Simulation summary

Q: What does DFT-r2SCAN give for the (001) facet of In$_8$NiCa$_2$ in #123 (remark: on the CaIn side of (001), S next to Ca, H to In)?
A: The DFT-r2SCAN energy of side-by-side H$_2$S dissociation products is -0.69 eV.

Q: What does r2SCAN+rVV10 give for silver selenate in #70?
A: The bulk modulus B is 72 GPa.

Task: estimate the TASK result for TiGa$_4$O$_8$ in #12.
Answer: computed difference between the minimum direct gap and the fundamental gap with the TASK functional 0.01 eV

Task: estimate the DFT-r2SCAN result for Rh$_2$ThSi$_2$ in #139 (face: (0 0 1)).
Answer: surface energy of the most stable (001) termination 1.44 J/m^2 and electron work function ϕ of the (001) facet in its energetically favoured termination 3.99 eV

As measured, PbZrO3 (orthorhombic (I), Pbam) has a bulk modulus of 154 GPa (K0' fixed at 4, Birch-Murnaghan fit, X-ray diffraction).
Q: What does DFT-r2SCAN give for cubic PbZrO3 in Pm-3m?
A: The bulk modulus B is 171 GPa.

Q: What does DFT-r2SCAN give for the (10-10) surface of PtAg2 in P-3m1?
A: The E$_{surf}$ is 1.3 J/m^2.

Q: What does r2SCAN+D3 give for aluminum monosulfide in #194 (orbitals: Al S)?
A: The computed smallest direct bandgap minus fundamental bandgap of an isolated layer is 0.68 eV, the monolayer ionization potential is 6.39 eV, the ΔE$_{vac}$ across an isolated layer is 0.00 eV, the computed bulk-to-monolayer band-gap widening is 0.69 eV and the 2D magnetization M$_{2D}$ of a freestanding layer is 0 μB per nm².

Q: What does DFT-r2SCAN give for Sc$_6$As$_5$Se in #12?
A: The elongation of the crystal's equilibrium form is 1, the flatness of the crystal's equilibrium form is 1, the Wulff-averaged surface energy is 0.70 J/m^2, the 5 nm particle formation energy is -1.540 eV atom⁻¹ and the sphericity of the Wulff shape is 0.81.

Q: What does RPBE give for the (001) facet of Nb$_2$Ta$_2$KO$_6$ in #123?
A: The CH$_3$ adsorption energy (RPBE) is 0.43 eV.

Task: estimate the the study of doping limits (r2SCAN, against HSE06's band edges) result for Ga2Al4O9 in C2/m.
Answer: CBM energy minus n-type Fermi-level pinning energy 0.73 eV

Q: What does DFT-HSE06 give for ScK$_3$Si$_2$O$_7$ in #194?
A: The computed min. direct gap is 5.27 eV.

Task: estimate the DFT-HSE06 result for Be$_2$TeSe in #122.
Answer: computed min. direct gap 2.94 eV and computed E$_g$ (with SOC) 2.73 eV

Q: What does DFT-r2SCAN give for La2Rh3Cu in R-3m?
A: The bulk modulus B is 129 GPa.

Task: estimate the a calculation of effective masses (r2SCAN on HSE06's structure, without spin-orbit coupling) result for MgK$_2$SiO$_4$ in #29.
Answer: DOS effective mass of electrons m$_{de}$ 0.46 m_0, m*$_{DOS}$,h 12.61 m_0, average effective mass of holes 11.63 m_0, smallest vertical gap to the next band up among states near the conduction band edge 0.60 eV, minimum directional electron effective mass 0.46 m_0 and m*$_e$ along the heaviest axis 0.46 m_0

Task: estimate the DFT-r2SCAN result for Sc16InGe15O56 in R-3m.
Answer: ρ$_{calc}$ 5.22 g cm⁻³, formation energy with respect to competing phases 30 meV atom⁻¹, cohesive energy per atom 5.96 eV atom⁻¹ and DOS at E$_F$ 0.07 per eV per atom

Q: What does r2SCAN+rVV10 give for hexafluoroethane in #12?
A: The ρ$_{calc}$ is 2.49 g cm⁻³, the formation energy with respect to competing phases is 66 meV atom⁻¹ and the cohesive energy per atom is 4.43 eV atom⁻¹.

Task: estimate the r2SCAN+rVV10 result for CoYC in #131.
Answer: ρ$_{calc}$ 5.84 g cm⁻³, formation energy with respect to competing phases -36 meV atom⁻¹, cohesive energy per atom 6.06 eV atom⁻¹ and DOS at E$_F$ 0.24 per eV per atom

Task: estimate the DFT-r2SCAN result for Ag2GaTe3 in Cc.
Answer: shear modulus 10 GPa and E-modulus 27 GPa

Q: What does DFT-PBEsol give for AlNb$_2$B$_6$ in #191?
A: The net spin moment is 0.0 μB per atom.

Q: What does DFT-r2SCAN give for V$_7$In$_8$CoO$_{32}$ in #42 (remark: the magnetic order is undecided)?
A: The maximum magnetic moment on an individual atom is 2.26 μ_B, the volume magnetization μ$_{0M}$ is 0.07 T and the energy change from FM to the most stable non-FM ordering is 0.0 meV per magnetic atom.

Measurements on AlSb (F-43m) find a band gap of 1.62 eV (300 K).
Task: estimate the DFT-HSE06 result for B3 aluminum antimonide.
Answer: computed band gap 1.8 eV

Q: What does DFT-r2SCAN give for the (10-1) facet of low-temperature Al$_{11}$Mn$_4$?
A: The work function Φ is 4.2 eV.

Task: estimate the DFT-r2SCAN result for Hf$_6$N$_5$ in #12.
Answer: bulk modulus B 250 GPa

Q: What does DFT-HSE06 give for ZnSrOSe in #186?
A: The computed band gap is 3.3 eV.